Simulation summary

At the DFT-PBE level, YScGa2O6 [P21/c] (remark: doubtful: it includes the strain energy of another functional's geometry) shows a formation energy of -2.5 eV/atom. At the DFT-PBE level, Nd4FeIn [F-43m] shows a formation energy of -0.1 eV/atom.